When CrNi3P4 (Pm) is calculated with r²SCAN, the G-modulus is 87.0 GPa, the modulus of elasticity is 216 GPa, the Poisson's ratio (μ) is 0.24, the crystal density is 6.00 g cm⁻³, the bulk modulus is 134 GPa and the universal anisotropy factor AU is 0.27.
We ran r²SCAN on HfRhAu2 (P4/nmm) and found that its absorption cross section per unit volume of a small sphere in water from 400 to 700 nm is 13 μm²/μm³ and its absorption cross section per unit volume of a small sphere in water from 700 to 1350 nm is 7.0 μm²/μm³.